First-principles data

BeCdGe2As4 (I-4) (start: r²SCAN) was studied in GW (G₀W₀@r²SCAN), where its computed band gap Eg equals 1.15 eV.
the (102) Sr14Nb6O29 surface (P1, no. 1) was studied in r²SCAN, where its E_surf equals 0.92 J m⁻².
Within r²SCAN, CaMg2F6 (C2/m, no. 12) is found to have a high-frequency dielectric constant ε∞ of 1.93, a wavenumber of the lowest optical phonon at the Γ point of 114 cm-1 and a max. Gamma-point phonon frequency (incl. LO/TO splitting) of 623 cm-1.
Within r²SCAN with independent particles and r²SCAN's gap, where absorption reaches 1 per μm, Ca2BiO2(AsO4) (Cmc2_1, no. 36) (gap: own, wavelength: 589, thickness: 500) (remark: 0.40 eV above the gap) is found to have a threshold energy hν for an absorption coefficient of 1 per micron of 4.18 eV.
Ga2SnTe (I-42d, no. 122) was studied in HSE06 with spin-orbit coupling where it matters, at 300 K, where its HSE06 hole DOS mass equals 0.50 m₀.
Within strained cells' levels (r²SCAN, without spin-orbit coupling), Mg4Se3S (R3m) is found to have a valence-band deformation potential of 2.9 eV.
Within HSEsol, CuAu-I ordered In0.5Ga0.5As (P-4m2, no. 115) is found to have a total (electronic + ionic) dielectric constant of 13.8.
Within r²SCAN, HfTi2N (C2/m, no. 12) is found to have a formation energy from the elements of -1.03 eV per atom.